Simulation summary

Compound  Symmetry  Method  Phonon-limited resistivity at 300 K [μΩ cm]
ordered Mg0.75Zn0.25Zr3  No. 123  r²SCAN  110.0